According to HISS, C on O's site near the interface of amorphous SiO2 on β-Ga2O3(-201) (3.2 Å into the β-Ga2O3 from interface 1) (remark: one site in one model; a metastable level in HSE06; includes a wider rearrangement of the stack; the same calculation in HSE06 missed its lab check) has a transition level above valence band of β-Ga2O3 (+3/+2) of 2.47 eV and a transition level above valence band of β-Ga2O3 (+2/+1) of 3.95 eV.
According to G0W0@ωB97X-D3(BJ)//ωB97X-D3(BJ), gaseous PO2Br (name: bromodioxophosphorus) (remark: not checked against measurements) has a binding energy of occupied level 10 (counted from the highest, with levels of like energy grouped) of 26.5 eV, a binding energy of occupied level 11 (counted from the highest, with levels of like energy grouped) of 31.3 eV and a binding energy of occupied level 12 (counted from the highest, with levels of like energy grouped) of 32.8 eV.
At the RPBE//rev-vdW-DF2 level, Ru(PF3) adsorbed on Ru/Si-terminated CsCl-type RuSi(110) precovered with 14.4 Si per nm² (0.97 nm² cell) (remark: the same calculation in rev-vdW-DF2 missed its lab check on clean surfaces; an adsorbed state may be short-lived) shows a formation energy (against Ru(s), HF(g), PH3(g) and H2(g)) of -2.84 eV and a change in adsorption energy from the clean surface (positive if weaker) of -2.30 eV.
According to PBE0-D3(BJ)//ωB97X-D3(BJ), the gas-phase dissociative ionization e⁻ + Hf(NMe2)3(OSiH3) → Hf(NMe2)2(OSiH3) + NMe2⁺ (rearranged) + 2 e⁻ (remark: not checked against measurements) has a thermochemical threshold energy at 0 K of 9.83 eV.
According to r²SCAN molecular dynamics, one impact of a neutral 25 eV Br atom on rearranged form of amorphous Si3N4 with F and NH (incident along the normal, on a line that passes 1.77 Å from H 0.7 Å above the top and 1.30 Å from N at the top, slab at 0 K, depths below the host's highest atom, negative above it) (remark: one trajectory, not a mean; a learned potential made the glass) has a kinetic energy of the projectile (at 47.3 fs) of 8.08 eV, a kinetic energy of the projectile (at 67.6 fs) of 1.62 eV, a kinetic energy of the projectile (at 148 fs) of 0.94 eV, a kinetic energy of the projectile (at 269.7 fs) of 0.54 eV, a kinetic energy of the projectile (at 390.7 fs) of 0.49 eV and a kinetic energy of the projectile (at 470.8 fs) of 0.23 eV.
According to LAK on r²SCAN geometries, an O atom (bonded to 2 In and 1 Ga; 2.68 Å from the defect) at an O vacancy holding two H (charge 0; as two H on metals; the missing O was bonded to 2 In and 2 Ga; nearest metals Ga at 2.0 Å, Ga at 2.0 Å, In at 2.6 Å, In at 2.6 Å and Ga at 3.5 Å) in amorphous In-Ga oxide (In:Ga = 2:1) (remark: such values missed their lab check; a learned potential made the glass) has a quadrupole coupling C_Q of ¹⁷O of 4.99 MHz.
According to HSE, a silver substitutional on indium (Ag_{In}) in cubic In2O3 (in its lowest form at each charge) (remark: the supercell may bias an open shell's anisotropy; not checked against measurements) has a transition level above the valence band top at a hydrostatic volume change of -1.5% (0/-1) of 1.982 eV, a transition level above the valence band top at a hydrostatic volume change of +1.5% (0/-1) of 1.883 eV, a transition level above the valence band top at -2% biaxial strain in the (001) plane in the most favourable orientation (0/-1) of 1.959 eV, a transition level above the valence band top at +2% biaxial strain in the (001) plane in the most favourable orientation (0/-1) of 1.855 eV, a transition level above the valence band top at -1% strain under uniaxial stress along [110] in the most favourable orientation (0/-1) of 1.979 eV and a transition level above the valence band top at +1% strain under uniaxial stress along [110] in the most favourable orientation (0/-1) of 1.959 eV.
According to GGA-PBEsol, the band of the bend of OH bonded to three Ti (2 modes per cell) at the reacting site before the step O-H* + SiMe3(NMe2) → O-SiMe3* + HNMe2 on TiN(111) with a full layer of O where the next N would be and H on 1/3 of those O (0.9 nm² cell) (remark: not checked against measurements; an idealized termination) has an infrared intensity (per cell, field normal to the surface) of 0.0 km/mol.
At the RPBE level, H diffusion along the Σ11 (332)[1-10] symmetric tilt grain boundary in bcc Mo (remark: the same calculation in r2SCAN missed its lab check) shows an energy of the substitutional H above the most stable state of H there of 1.56 eV and an energy of the interstitial H above the most stable state of H there of 0.00 eV.
According to PBE0-D3(BJ)//ωB97X-D3(BJ) (ωB97X-V for some structures), the gas-phase reaction Ru(cymene) + Si(OH)(NH2)3 → RuH(OSi(NH2)3)(cymene) (second reactant: a molecular model of a silanol on nitride; surface modeled: silicon nitride; cymene: p-cymene) (remark: not checked against measurements; the new group bends back onto the metal, which a surface may not allow) has a reaction enthalpy at 298 K of -233.9 kJ/mol.
At the HSE06 ΔSCF on r²SCAN+rVV10 geometries level, a surface Hf atom (bonded to 4 O and 2 F, and to F of the adsorbate; 1.1 Å below the adsorbate-free surface's top heavy atom; one of 2 alike) beside reacted SiF4 (split into F3Si (on Hf and O) and F (on Hf)) on fluorinated monoclinic HfO2(001), with 7.6 bridging F per nm² (coverage 0.95 per nm²) (remark: its lab check passed, but had no case like this; one of several forms of this termination; the surface is metastable, as it has a lower form; its calibration, in a metal, may not carry over; other products may be lower; less sure for a transition metal in a compound) shows a core-level Hf 4f7/2 binding energy (from the vacuum level of the adsorbate-free surface, calibrated to one measured line) of 22.86 eV.
According to r²SCAN+rVV10, the band of the Si-O stretch of OH bonded to Si (mixed with the motion of the slab's own bonds; 3 modes per cell) at the reacting site after the step O-H* + HfI4 → O-HfI3* + HI on hydroxylated α-cristobalite SiO2(101) (single silanols, 4.9 OH/nm²) (1.6 nm² cell) (remark: such values missed their lab check in r2SCAN+rVV10; the product may have lower forms) has a harmonic wavenumber (intensity-weighted mean) of 971 cm-1 and a harmonic wavenumber with D in place of H of 949 cm-1.
According to ωB97X-D3(BJ), the gas-phase protolysis Hf(N(CH3)2)3Cp + CH3OH → Hf(N(CH3)2)3(CH3O) + CpH has a Hf-C distance (reacting bond in the first reactant) of 2.51 Å, a Hf-C Mayer bond order (reacting bond in the first reactant) of 1.60, a Hirshfeld charge on the Hf in the first reactant of 0.63 e, a H-O distance (reacting bond in the second reactant) of 0.96 Å and a H-O Mayer bond order (reacting bond in the second reactant) of 0.98.
According to harmonic transition-state theory on optB88-vdW//rev-vdW-DF2, the reaction NiCp(NO)* + H* → Ni(NO)* + CpH* on Al-terminated NiAl(100) (remark: the same calculation in rev-vdW-DF2 missed its lab check on barriers; an adsorbate's ring lies on the surface, and has nearly left its metal; only an estimate, as no saddle converged) has a log10 of the forward rate constant in s⁻¹ (200 °C, per site at unit coverages) of -9.5, a log10 of the forward rate constant in s⁻¹ (300 °C, per site at unit coverages) of -5.5 and a log10 of the forward rate constant in s⁻¹ (400 °C, per site at unit coverages) of -2.6.
At the GGA-PBEsol level, the N adatom on the (111) surface of Ir in Fm-3m (unreconstructed, with the B step (close-packed, with a triangular microfacet), on the vicinal (332) surface with terraces 12.5 Å wide, one N per 8.1 Å of step, with N at the step, bonded to 2 Ir of the step's edge) (remark: converged only to about 0.04 eV) shows a change in the work function from the clean surface's of 0.22 eV.
At the LAK on r²SCAN geometries level, an O atom (bonded to 2 In, 1 Ga and 1 Zn; to 1 In, 1 Ga and 1 Zn without the defect; 2.19 Å from the defect) at an O vacancy (charge +2; the missing O was bonded to 2 In and 2 Zn; nearest metals In at 2.3 Å, In at 2.5 Å, Zn at 2.5 Å, Zn at 2.7 Å and Zn at 2.8 Å) in amorphous In-Ga-Zn-O (In:Ga:Zn = 5:1:3) (remark: such values missed their lab check; a learned potential made the glass; includes a lasting rearrangement of the glass) shows a quadrupole coupling C_Q of ¹⁷O of 3.16 MHz.
At the harmonic transition-state theory on rev-vdW-DF2 level, dissociation of adsorbed Si2H6 into SiH3SiH2* and H* on Si-terminated MoSi2(112) (tetragonal phase) bearing 1.8 C6H6 per nm² (1.65 nm² cell) (remark: this method missed its lab check on clean surfaces' barriers; an adsorbed state may be short-lived; DFT didn't follow the whole path) shows a log10 of the backward rate constant in s⁻¹ (300 °C, per site at unit coverages) of 3.4.
At the HSE06 ΔSCF on r²SCAN+rVV10 geometries level, a C atom (in C6H18HfN3; bonded to 3 H and N; one of 6 alike) of the adsorbed product of the step O-H* + Hf(NMe2)4 → O-Hf(NMe2)3* + HNMe2 on hydroxylated (010) face of beta-Ga2O3 bearing 5.8 terminal and 5.8 bridging OH groups per square nanometer (coverage 0.73 per nm²) (remark: not checked against measurements; the product may have lower forms) shows a core-level C 1s binding-energy shift (relative to C bonded to 3 H and N in gaseous Hf(NMe2)4, a mean over 8 such atoms) of -0.85 eV.
According to RPBE//r²SCAN+rVV10, the reaction H(surface) + HI(g) → I(surface) + H2(g) on partially I-substituted Si(110):H (one H per top Si atom, 2.4 H nm⁻² exchanged for I) (1.25 nm² cell) (remark: r2SCAN+rVV10 missed its lab check on metals) has a mean reaction energy (from zero up to this coverage) of -0.50 eV and a mean reaction energy (from 0.8 per nm² up to this coverage) of -0.50 eV.
At the r²SCAN+rVV10//rev-vdW-DF2 level, the Langmuir–Hinshelwood reaction between NH3* and I* giving NH2* and HI* on Si-terminated HfSi(210) (axis convention b < c < a) (remark: the same calculation in rev-vdW-DF2 missed its lab check; a lower minimum lies just before the saddle) shows an activation barrier from the separately adsorbed reactants of 1.89 eV.
At the r²SCAN level, Y-substituted InGaZnO4 (R3m, 11.1% of the Zn sublattice, 1.4×10²¹ cm⁻³) (crystal with Ga and Zn in separate layers, periodic array of neutral dopants, at the undoped r2SCAN lattice, no spin-orbit coupling) (remark: not checked against measurements) shows a shift of the valence band edge on doping (aligned at the host's cores) of -0.178 eV, a spectral weight kept by the valence band edge of 79 %, a share of the valence band edge on Y of 0.7 %, a shift of the conduction band edge on doping (aligned at the host's cores) of 0.007 eV, a spectral weight kept by the conduction band edge of 97 % and a share of the conduction band edge on Y of 1.2 %.
At the DD-PBE0 on HSE06 geometries level, the lanthanum-niobium pair (La_{Zr}–Nb_{Zr}) in baddeleyite (ZrO2) (charge +1, spin 1/2, about C1 symmetry, nucleus: Nb with 7 O at 1.87 to 2.30 Å, part of the defect, 4.65 Å from the atom with the most spin) (remark: transition-metal guests' couplings missed their lab check; a lower, rearranged state exists) shows an isotropic ⁹³Nb hyperfine coupling a of -0.35 MHz and an axial ⁹³Nb hyperfine coupling b (A∥ = a + 2b) of 0.20 MHz.
According to transition-state theory with Eckart tunneling on PBE0-D3(BJ)//ωB97X-D3(BJ), the gas-phase protolysis Hf(N(CH3)2)4 + N2H4 → Hf(N(CH3)2)3(NH2NH) + HN(CH3)2 (remark: the same calculation in ωB97M-V missed its lab check on rates; overstated, as the saddle lies below the reactants) has a log10 of the rate constant in cm³ molecule⁻¹ s⁻¹ (100 °C, high-pressure limit) of -13.5, a log10 of the rate constant in cm³ molecule⁻¹ s⁻¹ (200 °C, high-pressure limit) of -13.9, a log10 of the rate constant in cm³ molecule⁻¹ s⁻¹ (300 °C, high-pressure limit) of -14.1 and a log10 of the rate constant in cm³ molecule⁻¹ s⁻¹ (400 °C, high-pressure limit) of -14.2.
At the HSE level, Be on Si's site next to interstitial H in 4H-SiC in P63mc (4H polytype, charge 0, spin 1/2, on the quasi-cubic site of Si, about C1 symmetry, nucleus: H with 1 C at 1.08 Å, part of the defect, 2.45 Å from the atom with the most spin) shows a principal ¹H hyperfine value (smallest in size) of -0.18 MHz, a principal ¹H hyperfine value (middle in size) of -2.51 MHz and a principal ¹H hyperfine value (largest in size) of 5.09 MHz.